Computed values

Crystal  Symmetry  System  Theory  Remark  Defect formation energy [eV]
Cd4ZnS4Se  Cm  neutral Cd vacancy (site 3 of 4), 30-atom cell, from the pure elements  PBEsol  doubtful  3.8
CaPt3B  P-31m  neutral B interstitial, 30-atom cell, from the pure elements  HSE06  doubtful: it includes the strain energy of another functional's geometry  0.4
Sr2Pt3PdAl4 intermetallic  P-4m2  neutral aluminum on the platinum site (AlPt) (4-fold site), pure-element reservoirs, 30-atom supercell  LDA  doubtful: it includes the strain energy of another functional's geometry  1.7
magnesium cadmium zinc oxide (Mg2Cd2Zn3O7)  R3m  neutral magnesium vacancy (VMg) (site 1 of 2), pure-element reservoirs, 42-atom supercell  LDA  doubtful: it includes the strain energy of another functional's geometry  8.9
Pb2HfSnO6  R3  neutral Hf-on-Pb antisite (site 1 of 2), 30-atom cell, from the pure elements  PET-MAD-S 1.6 (machine-learned potential)  -  -4.1
magnesium cadmium zinc sulfide (MgCd2Zn4S7)  Cm  neutral cadmium vacancy (VCd) (site 1 of 2), pure-element reservoirs, 28-atom supercell  r2SCAN  -  4.4
ScMnRh6  Pmmm  neutral O interstitial, 32-atom cell, from the pure elements  r2SCAN  -  -1.4
gallium aluminum phosphide (Ga3Al4P7)  R3  neutral aluminum vacancy (VAl) (site 1 of 2), pure-element reservoirs, 28-atom supercell  LDA  doubtful: it includes the strain energy of another functional's geometry  5.4
niobium tin platinum sulfide (NbSnPt2S8)  C2/m  neutral platinum on the sulfur site (PtS) (site 2 of 4), pure-element reservoirs, 24-atom supercell  optB88-vdW  doubtful: it includes the strain energy of another functional's geometry  1.3
ordered Mg0.875Zn0.125O  Cm  neutral magnesium vacancy (VMg) (site 6 of 7), pure-element reservoirs, 32-atom supercell  HSE06  -  9.0
Ti2TaSn  P42/mmc  neutral Ta-on-Sn antisite, 32-atom cell, from the pure elements  OFR2  doubtful: it includes the strain energy of another functional's geometry  0.3
Ga2Al2N3As  P1  neutral gallium vacancy (VGa) (site 3 of 4), pure-element reservoirs, 32-atom supercell  PET-OMat-S (machine-learned potential)  -  -0.2
LaRuPd2Al4 intermetallic  R-3m  neutral interstitial nitrogen (N_i), pure-element reservoirs, 32-atom supercell  r2SCAN+SOC  doubtful: it includes the strain energy of another functional's geometry  -1.6
InGeBr3  P-1  neutral indium vacancy (VIn), pure-element reservoirs, 30-atom supercell  PBEsol  -  0.6
barium indium oxide (Ba2In2O5)  Pmm2  neutral oxygen vacancy (VO) (site 2 of 4), pure-element reservoirs, 36-atom supercell  r2SCAN+rVV10  doubtful: it includes the strain energy of another functional's geometry  3.8
Ba2YHfO6  Fm-3m  neutral Ba vacancy, 40-atom cell, from the pure elements  r2SCAN  -  9.4